First-principles data

YMg2Au4In (space group R-3m)
functional: r2SCAN
EFG Vzz (Y): -2.32 ×10²¹ V/m²
(Vxx − Vyy)/Vzz at the Y site: 0.00
EFG Vzz (Mg): 1.70 ×10²¹ V/m²
(Vxx − Vyy)/Vzz at the Mg site: 0.00
magnitude of CQ(Mg): 8.20 MHz
Mg NQR frequency ν_NQR (highest line): 2.46 MHz

Cu2C5NH4SBr (space group Pc)
functional: r2SCAN
average N Bader charge: -1.32 e
average H Bader charge: 0.08 e
average Cu Bader charge: 0.54 e
average C Bader charge: 0.17 e
average S Bader charge: -0.38 e
average Br Bader charge: -0.58 e

K(H2)(SH) (space group Pmc21)
functional: r²SCAN+rVV10
electron effective mass parallel to the layers: 1.1 m₀
electron DOS effective mass: 1.8 m₀
Nc at 300 K: 5.8e+19 cm⁻³
ΔE to next CB: 1.37 eV
hole effective mass: 1.5 m₀
in-plane effective mass of holes: 1.0 m₀

La9 O5 Sb5 (space group P4/n)
functional: r²SCAN+rVV10
interband part of Im ε(ω) at a photon energy of 3 eV: 8.8
interband part of Im ε(ω) at a photon energy of 5 eV: 6.9